DFT results

Sr2Ta2O7 (Cmcm), As substituting for O (site 4 of 5), 1 in 28; r²SCAN+D3(BJ); substitution energy 6.64 eV